aqueous cleavage of the B-N bond of B(OH)2-NHBH2 (a cluster model of boron nitride) by H3PO4, 3 extra explicit H2O, [etchant] = 1 M, associative pathway by PBE0-D3(BJ)/SMD//B3LYP-D4 (remark: this method missed its lab check) -> Gibbs energy of the third reaction intermediate (adduct) minus the summed Gibbs energies of the individual reactants at 25 °C 54.6 kJ/mol, free-energy change at 25 °C on going from the separated reactants to the fourth transition state (in which B–N breaks and H is transferred) 72.0 kJ/mol, G(product complex) − G(separated reactants) at 25 °C 5.3 kJ/mol
Si–N bond rupture upon HCl attack on the silicon nitride model compound Si(NH$_2$)$_2$(OH)-NHSiH$_3$ in aqueous media, associative mechanism, 3 additional explicit waters, preformed etchant complex at 1 mol/L by DLPNO-CCSD(T)/CBS//B3LYP-D4 plus ωB97M-V/SMD solvation (remark: this method missed its lab check) -> Gibbs energy of the third reaction intermediate (adduct) minus the summed Gibbs energies of the individual reactants at 25 °C 3.1 kJ/mol, Gibbs energy of the fourth transition state relative to the separated reactants (Si-N breaks and Si-Cl breaks, 25 °C) 15.9 kJ/mol, G(product complex) − G(separated reactants) at 25 °C -45.5 kJ/mol
the aqueous cleavage of the Si-N bond of Si(NHSiH3)2F-NHSiH3 (a cluster model of silicon nitride) by water (helped by H2PO4⁻), 3 further explicit waters, etchant at 1 mol/L, associative path by r²SCAN-D4/SMD//B3LYP-D4 (remark: this method missed its lab check) -> Gibbs energy of the third reaction intermediate (adduct) minus the summed Gibbs energies of the individual reactants at 25 °C 1.5 kJ/mol, Gibbs free energy of the fourth intermediate (adduct) relative to the separated reactants at 25 °C 6.6 kJ/mol, ΔG(TS4) vs. separated reactants (Si–N cleavage, 25 °C) 11.8 kJ/mol, G(product complex) − G(separated reactants) at 25 °C -8.3 kJ/mol
Si–N bond cleavage in SiH(NH$_2$)$_2$–NHSiH$_3$ (cluster model of H-rich nitride or polysilazane) by H$_3$PO$_4$ in aqueous solution, 3 extra explicit H2O, [etchant] = 1 M, associative pathway by ωB97M-V/C-PCM//B3LYP-D4 (remark: this method missed its lab check) -> Gibbs energy of the third reaction intermediate (adduct) minus the summed Gibbs energies of the individual reactants at 25 °C -39.7 kJ/mol, Gibbs free energy of the fourth intermediate (adduct) relative to the separated reactants at 25 °C -75.1 kJ/mol, Gibbs free energy of the fifth transition state (Si–N bond cleavage) relative to the separated reactants at 25 °C -45.1 kJ/mol, G(product complex) − G(separated reactants) at 25 °C -87.2 kJ/mol
the aqueous cleavage of the Si-N bond of Si(NHSiH3)F2-NHSiH3 (a cluster model of silicon nitride) by HF2⁻, 3 further explicit waters, etchant at 1 mol/L, associative path by r²SCAN-D4/SMD//B3LYP-D4 (remark: this method missed its lab check) -> Gibbs energy of the third reaction intermediate (adduct) minus the summed Gibbs energies of the individual reactants at 25 °C -32.6 kJ/mol, Gibbs free energy of the fourth intermediate (adduct) relative to the separated reactants at 25 °C -36.2 kJ/mol, ΔG(TS4) vs. separated reactants (Si–N cleavage, 25 °C) -24.5 kJ/mol, G(product complex) − G(separated reactants) at 25 °C -73.9 kJ/mol
Si–N bond rupture upon HF attack on the silicon nitride model compound SiF3-NHSi(OH)3 in aqueous media, 3 additional explicit water molecules, 1 M etchant, associative mechanism by r²SCAN-D4/SMD//B3LYP-D4 (remark: this method missed its lab check) -> Gibbs energy of the third reaction intermediate (adduct) minus the summed Gibbs energies of the individual reactants at 25 °C -54.2 kJ/mol, ΔG(TS4) vs. separated reactants (Si–N cleavage, 25 °C) -25.1 kJ/mol, G(product complex) − G(separated reactants) at 25 °C -77.2 kJ/mol
water-induced Si–O bond scission in aqueous SiF$_3$-OSi(OSiH$_3$)$_3$ (a molecular model of SiO$_2$), associative route in pure H₂O, 3 explicit waters in addition to the reactants by PBE0-D3(BJ)/SMD//B3LYP-D4 (remark: this method missed its lab check) -> Gibbs energy of the third reaction intermediate (adduct) minus the summed Gibbs energies of the individual reactants at 25 °C 17.8 kJ/mol, ΔG(TS4) vs. separated reactants (Si–O cleavage, 25 °C) 33.7 kJ/mol, G(product complex) − G(separated reactants) at 25 °C 21.3 kJ/mol
water-induced Si–O bond scission in aqueous Si(OH)F$_2$-OSi(OH)$_3$ (a molecular model of SiO$_2$), associative route in pure H₂O, 3 explicit waters in addition to the reactants by ωB97M-V/SMD//B3LYP-D4 (remark: this method missed its lab check) -> Gibbs energy of the third reaction intermediate (adduct) minus the summed Gibbs energies of the individual reactants at 25 °C 31.3 kJ/mol, ΔG(TS4) vs. separated reactants (Si–O cleavage, 25 °C) 34.1 kJ/mol, G(product complex) − G(separated reactants) at 25 °C 12.9 kJ/mol
aqueous cleavage of the Si-Si bond of Si(NH2)3-SiH3 (a cluster model of silicon-rich nitride) by HF, 3 extra explicit H2O, [etchant] = 1 M, associative pathway by r²SCAN-D4/SMD//B3LYP-D4 (remark: this method missed its lab check) -> Gibbs energy of the third reaction intermediate (adduct) minus the summed Gibbs energies of the individual reactants at 25 °C -64.7 kJ/mol, Gibbs free energy of TS4 (Si–F bond formation) relative to the separated reactants at 25 °C -16.5 kJ/mol, Gibbs free energy of the fourth intermediate (adduct) relative to the separated reactants at 25 °C -57.1 kJ/mol, Gibbs energy of the fifth transition state relative to the separated reactants (Si-Si breaks, 25 °C) -17.4 kJ/mol, Gibbs energy of the fifth intermediate relative to the separated reactants (with the bond broken and a new group on the center, 25 °C) -65.9 kJ/mol, Gibbs energy of the sixth transition state relative to the separated reactants (H transfer, 25 °C) -67.9 kJ/mol
the aqueous cleavage of the Si-O bond of Si(NH2)2(OH)-OSiH3 (a cluster model of silicon oxynitride) by HF with H3O⁺, 3 further explicit waters, etchant at 1 mol/L, its parts already together, associative path by ωB97M-V/SMD//B3LYP-D4 (remark: this method missed its lab check) -> Gibbs energy of the third reaction intermediate (adduct) minus the summed Gibbs energies of the individual reactants at 25 °C -110.9 kJ/mol, Gibbs free energy of the fourth intermediate (adduct) relative to the separated reactants at 25 °C -81.8 kJ/mol, free energy of intermediate 5 (adduct) at 25 °C with respect to the separated reactants -86.6 kJ/mol, free energy of the sixth transition state (Si-O bond breaking) relative to the isolated reactants at 25 °C -76.3 kJ/mol, G(product complex) − G(separated reactants) at 25 °C -102.9 kJ/mol
aqueous Si-N scission of SiF$_3$-N(SiH$_3$)$_2$ (SiN cluster model) by 2 HF, associative mechanism, 3 additional explicit waters, preformed etchant complex at 1 mol/L by ωB97M-V/SMD//B3LYP-D4 (remark: this method missed its lab check) -> Gibbs energy of the third reaction intermediate (adduct) minus the summed Gibbs energies of the individual reactants at 25 °C -25.6 kJ/mol, Gibbs energy of the fourth transition state relative to the separated reactants (Si-N breaks and 2 H transfers, 25 °C) 0.5 kJ/mol, G(product complex) − G(separated reactants) at 25 °C -62.0 kJ/mol
the aqueous cleavage of the Si-O bond of Si(OH)F2-OSiH3 (a cluster model of SiO2) by HO2⁻ (keeping its O-O bond), 3 further explicit waters, etchant at 1 mol/L, associative path by r²SCAN-D4/SMD//B3LYP-D4 (remark: this method missed its lab check) -> Gibbs energy of the third reaction intermediate (adduct) minus the summed Gibbs energies of the individual reactants at 25 °C 13.0 kJ/mol, ΔG(TS4) vs. separated reactants (Si–O cleavage, 25 °C) 14.3 kJ/mol, G(product complex) − G(separated reactants) at 25 °C -29.3 kJ/mol
aqueous cleavage of the Si-N bond of Si(NH2)3-N(SiH3)2 (a cluster model of silicon nitride) by acetic acid, 3 extra explicit H2O, [etchant] = 1 M, associative pathway by LC-ωPBE-D3(BJ)/SMD//B3LYP-D4 (remark: this method missed its lab check) -> Gibbs energy of the third reaction intermediate (adduct) minus the summed Gibbs energies of the individual reactants at 25 °C -22.6 kJ/mol, ΔG(TS4) vs. separated reactants (Si–N cleavage, 25 °C) 61.9 kJ/mol, G(product complex) − G(separated reactants) at 25 °C -42.3 kJ/mol
aqueous cleavage of the Si-N bond of Si(NH2)2F-NHSiH3 (a cluster model of silicon nitride) by water (helped by NH4⁺), 3 extra explicit H2O, [etchant] = 1 M, associative pathway by r²SCAN-D4/SMD//B3LYP-D4 (remark: this method missed its lab check) -> Gibbs energy of the third reaction intermediate (adduct) minus the summed Gibbs energies of the individual reactants at 25 °C -31.1 kJ/mol, ΔG(isolated reactants → H-transfer TS4) at 25 °C -26.1 kJ/mol, Gibbs free energy of the fourth intermediate (adduct) relative to the separated reactants at 25 °C -33.4 kJ/mol, Gibbs energy of the fifth transition state relative to the separated reactants (Si-O forms and H transfer, 25 °C) -5.2 kJ/mol, free energy of intermediate 5 (adduct) at 25 °C with respect to the separated reactants -45.4 kJ/mol, Gibbs energy of the sixth transition state relative to the separated reactants (2 H transfers, 25 °C) -32.1 kJ/mol
aqueous cleavage of the Si-N bond of Si(SiH3)(NH2)2-NHSiH3 (a cluster model of silicon-rich nitride) by water (helped by H3PO4), 3 extra explicit H2O, [etchant] = 1 M, associative pathway by ωB97M-V/C-PCM//B3LYP-D4 (remark: this method missed its lab check) -> Gibbs energy of the third reaction intermediate (adduct) minus the summed Gibbs energies of the individual reactants at 25 °C 1.4 kJ/mol, Gibbs free energy of the fourth intermediate (adduct) relative to the separated reactants at 25 °C -13.1 kJ/mol, Gibbs free energy of the fifth transition state (Si–N bond cleavage) relative to the separated reactants at 25 °C -18.9 kJ/mol, G(product complex) − G(separated reactants) at 25 °C -70.8 kJ/mol
the aqueous cleavage of the Si-N bond of SiH(NH2)2-NHSiH3 (a cluster model of hydrogen-rich nitride or polysilazane) by HF2⁻, 3 further explicit waters, etchant at 1 mol/L, associative path by ωB97M-V/SMD//B3LYP-D4 (remark: this method missed its lab check) -> Gibbs energy of the third reaction intermediate (adduct) minus the summed Gibbs energies of the individual reactants at 25 °C 18.1 kJ/mol, ΔG(TS4) vs. separated reactants (Si–N cleavage, 25 °C) 28.5 kJ/mol, G(product complex) − G(separated reactants) at 25 °C -46.6 kJ/mol